compound & space group & functional & result \\
\hline
rubidium germanium tribromide & Pna2_1 & r2SCAN+rVV10 & ⟨q_Bader⟩(Rb) 0.86 e; ⟨q_Bader⟩(Ge) 0.97 e; ⟨q_Bader⟩(Br) -0.61 e \\
strontium gold silicide (SrAuSi3) & I4mm & r2SCAN meta-GGA & average atomic basin volume of strontium from Bader analysis 17.7 Å³; average atomic basin volume of gold from Bader analysis 25.6 Å³; average atomic basin volume of silicon from Bader analysis 17.9 Å³ \\
Mn2FeRh3 intermetallic & P4/mmm & r2SCAN meta-GGA & Fermi-level DOS projected onto Mn 3d orbitals (per eV per Mn atom) 0.61; Fermi-level DOS projected onto Fe 3d orbitals (per eV per Fe atom) 0.11; Fermi-level DOS projected onto Rh 4d orbitals (per eV per Rh atom) 0.66 \\
Ta2NbRh intermetallic & Fm-3m & r2SCAN meta-GGA & ⟨q_Bader⟩(Ta) 0.75 e; ⟨q_Bader⟩(Nb) -0.02 e; ⟨q_Bader⟩(Rh) -1.47 e \\